DFT (r2SCAN) run on Mg2NiCu (Fm-3m) finished: average Bader volume per Mg atom = 5.6 Å3, average Bader volume per Ni atom = 23.7 Å3, average Bader volume per Cu atom = 22.8 Å3
r2SCAN+rVV10 run on Zn(C2NF3)2(AsF6)2 (P21/c) finished: average Bader volume per Zn atom = 8.7 Å3, average Bader volume per C atom = 5.6 Å3, average Bader volume per As atom = 5.0 Å3, average Bader volume per N atom = 16.9 Å3, average Bader volume per F atom = 14.9 Å3